Task: estimate the hybrid DFT (HSE06) result for tetragonal KNa₂VO₄ (100) [#121] (8.6 Å thick).
Answer: calculated VBM–CBM gap 4.85 eV

Q: What does DFT (r2SCAN) give for tetragonal Ta₈Sn [#139]?
A: The calculated VBM–CBM gap is 0.00 eV.

Task: estimate the hybrid DFT (HSE06) result for a slab cut parallel to the (001) plane of HfIn₂ (thickness ≈ 13 Å).
Answer: calculated VBM–CBM gap 0.00 eV

Task: estimate the HSEsol+SOC result for tetragonal MgAuZn₂ (100) [#119] (6.1 Å thick).
Answer: calculated VBM–CBM gap 0.00 eV

Task: estimate the hybrid DFT (HSE06) result for black orthorhombic caesium lead iodide (001) (8.8 Å thick).
Answer: calculated VBM–CBM gap 3.39 eV

Task: estimate the hybrid DFT (HSE06) result for monoclinic Hf₂CoSb [#11].
Answer: calculated VBM–CBM gap 0.00 eV

Task: estimate the hybrid DFT (HSE06) result for a slab cut parallel to the (101̄0) plane of Ca₂Au₆Sb (about 11 Å thick, orientation given in the ordered crystal's axes, with silver in place of the outermost gold).
Answer: calculated VBM–CBM gap 0.00 eV

Q: What does HISS give for orthorhombic Hf₃Nb₃B₄ [#38]?
A: The calculated VBM–CBM gap is 0.00 eV.

Task: estimate the hybrid DFT (HSE06) result for orthorhombic Ru₃PtNi₂ (100) [#51] (5.6 Å thick).
Answer: calculated VBM–CBM gap 0.00 eV

Q: What does optB88-vdW give for tetragonal ScRuC₂ [#129]?
A: The calculated VBM–CBM gap is 0.00 eV.

Q: What does hybrid DFT (HSE06) give for the (100) surface of SrRuFeGe2 [I-4m2] (8.2 Å film)?
A: The calculated VBM–CBM gap is 0.00 eV.

Task: estimate the DFT (r2SCAN) result for hexagonal Hf₅Al [#189].
Answer: calculated VBM–CBM gap 0.00 eV

Q: What does HISS give for hexagonal ordered ScTe₀.₅S₀.₅ [#194]?
A: The calculated VBM–CBM gap is 0.00 eV.

Q: What does hybrid DFT (HSE06) give for tetragonal MnFe₂Ni₂ (110) [#123] (5.2 Å thick)?
A: The calculated VBM–CBM gap is 0.00 eV.

Task: estimate the DFT (r2SCAN) result for tetragonal TaTiRu₂ [#123].
Answer: calculated VBM–CBM gap 0.00 eV

Task: estimate the DFT (PBEsol) result for the (101) surface of alpha-cristobalite SiO2 [P41212] (8.2 Å film).
Answer: calculated VBM–CBM gap 5.32 eV
In the lab, bulk SiO2 (quartz, P3121) shows a band gap of 9.0 eV (approximate).

Q: What does hybrid DFT (HSE06) give for trigonal SrCa₂N₂ (112̄0) [#164] (11.8 Å thick)?
A: The calculated VBM–CBM gap is 1.38 eV.

Task: estimate the HISS result for rhombohedral ordered Sn₀.₄Ge₀.₆Se₀.₄Te₀.₆ (112̄0) [#160] (4.2 Å thick).
Answer: calculated VBM–CBM gap 1.55 eV

Task: estimate the N12-SX result for NaCl-type radium oxide (110) (4.0 Å thick).
Answer: calculated VBM–CBM gap 2.38 eV

Task: estimate the BEEF-vdW result for monoclinic Hf₂CuGe [#11].
Answer: calculated VBM–CBM gap 0.00 eV

Task: estimate the HISS result for orthorhombic scandium sesquitelluride (010) [#71] (11.5 Å thick).
Answer: calculated VBM–CBM gap 1.58 eV

Task: estimate the hybrid DFT (HSE06) result for rhombohedral Y₄N₃ [#166].
Answer: calculated VBM–CBM gap 0.00 eV

Task: estimate the HISS result for the (010) surface of Co2Pt2Cu [Imm2] (7.2 Å film).
Answer: calculated VBM–CBM gap 0.00 eV

Q: What does HSE12 give for the (010) surface of Rb5Cl4I [C2/m] (9.4 Å film)?
A: The calculated VBM–CBM gap is 4.92 eV.